tetragonal AgMgAuSiTe₄ (#82), (101)-oriented surface
functional: r2SCAN+rVV10
specific surface energy: 0.35 J/m2

triclinic Rb₃K₃BaHfNb₆O₂₁ (#1)
functional: r2SCAN
max. k_t²: 50.8 %
piezoelectric charge coefficient d_33 along the direction of its maximum: 193.5 pC/N
highest longitudinal piezoelectric stress constant: 8.95 C/m²
highest e31,f of a substrate-clamped film: 13.41 C/m²
maximum longitudinal piezoelectric voltage coefficient: 114.9 mV m/N
maximum energy harvesting figure of merit e31,f²/ε: 110.4 GPa

monoclinic Rb₄FeCrO₈ (#11)
functional: r2SCAN, contact part
Fermi contact field at the iron nucleus: 7.0 T

InGa3S5 (P21)
functional: r2SCAN+rVV10
crystal density: 3.89 g/cc
formation energy ΔE_cp relative to the most competing phases: 55 meV atom⁻¹
cohesive energy: 3.73 eV/atom

rhombohedral Ni₃SiO₆ (#146), gap: HSE06, wavelength: 589, thickness: 500
functional: r2SCAN+U with independent particles and HSE06's gap, at long wavelengths
index of refraction n(λ → ∞) at the independent-particle level: 2.63
static birefringence Δn (IPA): 0.181

MgSc3CrZr3N8 (Pmmm)
functional: r2SCAN
G: 172 GPa
modulus of elasticity: 414 GPa

orthorhombic BaPb₃Fe₂Nb₂O₁₂ (#31)
functional: r2SCAN+U
net magnetic moment μ: 0.00 μB per atom

cubic Cu₃MoO₆ (#206)
functional: r2SCAN+U
crystal density: 5.87 g/cc
formation energy ΔE_cp relative to the most competing phases: 92 meV atom⁻¹